Compound, Space group, Case, Functional, Remark, Energy of substitution [eV]
HfCu4Al, F-43m, "Ni incorporated on the Cu sublattice, substitution level 1/16", mBEEF, doubtful: it includes the strain energy of another functional's geometry, -0.71
monoclinic arsenic telluride, -, "B incorporated on the Te sublattice (site 3 of 3), substitution level 1/18", r2SCAN+D3(BJ), doubtful, 2.76
TiIrCoSi, F-43m, "Ge substituting for Si, 1 in 8", DFT-PBEsol, not the ground state, 0.74
Co3Ni5, Cmmm, "Au substituting for Ni (site 3 of 3), 1 in 20", MACE-MPA-0 (machine-learned potential), -, 0.89
wolframite-type gallium tantalate, P2/c, "Rh incorporated on the Ta sublattice, substitution level 1/4", DFT-r2SCAN, -, 9.32
sodium metathioborate (NaBS2), R-3c, "Se incorporated on the S sublattice (2-fold site), substitution level 1/24", DFT-r2SCAN, -, 0.69
CeCoSi2, Cmcm, "Ge incorporated on the Si sublattice (3-fold site), substitution level 1/16", SOGGA, -, 0.17
InSb2O4Br, P4/mmm, "Cl incorporated on the Br sublattice, substitution level 1/4", MACE-MPA-0 (machine-learned potential), -, -0.35